Computed values

Calculations on ordered ZnSe0.5Te0.5 [P3m1, trigonal] with PBE+D3+U yield a conduction-band effective mass of 0.12 m0.